Within HSE06, Ba2LaNbO6 in C2/m (uniaxial strain ∥ [100]: -1%) is found to have a distance from La to its farthest first-shell neighbor of 2.385 Å and a mean transverse strain ε_trans of 0.295 %.